DFT results

Within r2SCAN-D4//ωB97X-D3(BJ), gaseous Rh(Me-amd)(C2H4)2 (name: (N,N'-dimethylacetamidinato)bis(ethylene)rhodium) (remark: not checked against measurements) is found to have a first vertical ionization energy of 6.97 eV, an AIE of 6.53 eV, an EA_ad of 0.20 eV and a vertical detachment energy of the anion of 2.11 eV.
Within ωB97M-V//r2SCAN+rVV10, the etch step *OH + *OH → *O + H2O(g) (H2O forming from OH and a neighbouring OH; once the site has reacted with 2 HBr) on TiO2 termination of the clean tetragonal SrTiO3(001) surface (1.21 nm² cell) (remark: not checked against measurements; the initial surface may have a lower form) is found to have a reaction energy including product desorption of 2.22 eV and a ΔE_rxn before desorption of the products of 0.86 eV.
Within r2SCAN + T-matrix and Boltzmann transport, fluorine on the carbon site in 4H-SiC (4H polytype, hexagonal (h) C site, charge +1, F relaxed off the site, no free-carrier scattering, averaged over directions) (remark: this method missed its lab check on dopants that give free carriers; the defect's scattering is probably a little low; rough, as it's largely extrapolated to long waves) is found to have a κL at room temperature with 1 × 10²¹ defects/cm³ of 65.2 W/mK.
Within optB88-vdW//r2SCAN+rVV10, (cyclopentadienyl)tris(dimethylamido)hafnium adsorbed on a full inhibitor layer of CF3COOH (bound by CF3COOH → C2O2F3* + ½ H2; 6.1 per nm²), less one molecule per cell, on clean Cu(111) (1.48 nm² cell) (remark: not checked against measurements; the adsorbed precursor is ionized, so this holds only at about one per cell) is found to have a molecular E_ads, negative for exothermic adsorption of -1.31 eV.
Within rev-vdW-DF2, the band of the symmetric N-H stretch of hydrogen-bonded NH2 bonded to Si (one mode per cell) at the reacting site after the step N-H* + Hf(NEtMe)4 → N-Hf(NEtMe)3* + HNEtMe on low-cristobalite SiO2(101) (NH2 coverage: 4.9 nm⁻²) (1.6 nm² cell) (remark: one of several forms of this termination; the product may have lower forms) is found to have a mean length of the bonds involved in the stretch of 1.024 Å.
Within r2SCAN+rVV10 on rescaled r2SCAN geometries, fluorine in an interstitial position in cubic Ag (Fm-3m, No. 225) (under 1 bar of F2, if no compound forms) (remark: not checked against measurements; beyond the dilute limit, so only a formal value) is found to have a log10 of the equilibrium concentration of dissolved F in atoms per host atom at 100 °C of 12.7, a log10 of the equilibrium concentration of dissolved F in atoms per host atom at 400 °C of 5.2 and a log10 of the equilibrium concentration of dissolved F in atoms per host atom at 800 °C of 1.9.
a lone cobalt (Co) atom on free-standing monolayer h-BN with an isolated B vacancy, lattice stretched 6% in both in-plane directions (where it lands) was studied in r2SCAN+rVV10 (remark: this method missed its lab check), where its magnitude of z relative to the sheet midplane equals 0.01 Å.
N_i migration in tetragonal CuAl2 intermetallic (I4/mcm, No. 140) (at the highest saddle for diffusion in three dimensions, N next to 2 Al and 2 Cu) was studied in DFT-r2SCAN, where its ħω of N (softer of two modes perpendicular to the path, fixed host) equals 36 meV and its ħω of N (stiffer of two modes perpendicular to the path, fixed host) equals 105 meV.
Within PBEsol + Boltzmann transport with a constant mean free path, orthorhombic BaIn intermetallic (Cmcm, No. 63) (r2SCAN structure, axes c < a < b) (remark: the same calculation in r2SCAN missed its lab check; the mean Hall coefficient's sign depends on the scattering that is assumed) is found to have an effective carrier density derived from the magnitude of the averaged Hall coefficient at 295 K of 3.04 ×10²² cm⁻³ and a Hall mobility per nanometre of carrier mean free path (T = 295 K) of 0.398 cm² V⁻¹ s⁻¹.
Within r2SCAN with semicore states, an O atom (bonded to 2 In and 2 Ga at 1.88 to 2.55 Å) in amorphous InGaZnO4 (cooled at 270 K/ps) (defect-free, quenched sample 3) (remark: such values missed their lab check; a learned potential made the glass) is found to have a C_Q (e²qQ/h) of ¹⁷O of 3.30 MHz.
C on O's site next to Sc on Hf's site in monoclinic HfO2 (P21/c) (charge +3, at a 3-fold site of O, C1 symmetry) was studied in HSE06 at r2SCAN's lattice, where its mean separation of the defect's carbon atom from 2 neighbouring oxygen atoms equals 1.320 Å.
An O atom (bonded to 3 Ga; 3.64 Å from the defect) at interstitial H (charge -1; as a hydroxyl; nearest metals Ga at 2.4 Å, Ga at 2.7 Å, Ga at 2.8 Å, Ga at 2.9 Å and Ga at 3.1 Å) in Ga2O3 in the amorphous phase was studied in DFT-r2SCAN (remark: such values missed their lab check; a learned potential made the glass; metals trap two of the electrons, and in HSE06 such forms are almost never as stable as charge +1), where its C_Q (e²qQ/h) of ¹⁷O equals 6.24 MHz and its quadrupolar asymmetry equals 0.18.
B on C's site next to a vacancy of C in C (Fd-3m) (charge -1, spin 1, about C3v symmetry, nucleus: C with 4 C at 1.54 to 1.56 Å, 2.46 Å from the atom with the most spin, mean of 3 alike) was studied in DD-PBE0 on HSE06 geometries, where its ¹³C Fermi contact term a equals 13.0 MHz, its ¹³C anisotropic hyperfine parameter b (A∥ = a + 2b) equals 1.88 MHz and its net unpaired spin inside the atomic Voronoi polyhedron equals 0.028 electrons.
Within DFT-HSE06, interstitial H near the interface of amorphous Al2O3 on amorphous In3GaZn2O8 (0.2 Å into the amorphous Al2O3 from interface 2, bonded to 1 O at charge +1, bonded to 1 Ga at charge -1, Fermi level at the VBM of amorphous In3GaZn2O8, against H2 molecules) (remark: one site in one model; not checked against measurements) is found to have a defect formation energy in charge state +1 of -2.94 eV and a defect formation energy in charge state -1 of 3.77 eV.
The band of the symmetric C-H stretch of CH3 bonded to Si (3 modes per cell) at the reacting site after the step O-H* + SiMe3(NMe2) → O-SiMe3* + HNMe2 on hydroxylated bixbyite In2O3(111), with 3.4 bridging OH per nm² (1.8 nm² cell) was studied in r2SCAN+rVV10 (remark: noisy force constants; the product may have lower forms), where its Cartesian spring constant between the bonded atoms along the internuclear axis equals 29.5 eV/Å².
Within DFT-r2SCAN, B19 AuCd (Pmma) (r2SCAN structure, axes b < a < c) is found to have an average Fermi velocity of 15.1 ×10⁵ m/s.